- ordered W0.5Mo0.5Se2 in P-6m2, Sb_{W} defect, 1 in 4: PBE0 (remark: doubtful: the step to a band edge, which was taken from another method's bands, may not hold here) calculated gap between filled and empty levels 0.000 eV
- ordered SnS0.5Se1.5 in P3m1, Sb_{Sn} defect (next to 6 Se), 1 in 8: PBE+D3(BJ) calculated gap between filled and empty levels 0.000 eV
- Al2NP in R3m, S_{P} defect, 12.5% S: PBE calculated gap between filled and empty levels 0.000 eV
- GeSi2 in P3m1, Va_{Si}⁰ defect (site 1 of 8), 48-atom cell: PBEsol calculated gap between filled and empty levels 0.000 eV
- Al2InGa3Sb6 in Cm, neutral Sb-on-Ga antisite (site 2 of 2), 36-atom cell: optB86b-vdW calculated gap between filled and empty levels 0.000 eV
- In5GaSb6 in Pm, Sn substituting for In (site 5 of 5), 20% Sn: revTPSS calculated gap between filled and empty levels 0.000 eV
- Ru4Pb3Si in R3, Pb_{Si}⁰ defect, 32-atom cell: HSE06 calculated gap between filled and empty levels 0.111 eV
- orthorhombic GeS in Pnma, Ag_{Ge} defect, 25% Ag: LDA calculated gap between filled and empty levels 0.000 eV
- Cd2HgSeTe2 in P3m1: SCAN calculated gap between filled and empty levels 0.000 eV
- ordered W0.25Mo0.75S0.5Se1.5 in Cm, Va_{Mo}⁰ defect (site 1 of 3), 24-atom cell: optB88-vdW calculated gap between filled and empty levels 0.122 eV
- InSbTe3, sheet: r²SCAN calculated gap between filled and empty levels 0.066 eV
- BiSb3S2Te4 in P1: vdW-DF-cx calculated gap between filled and empty levels 0.177 eV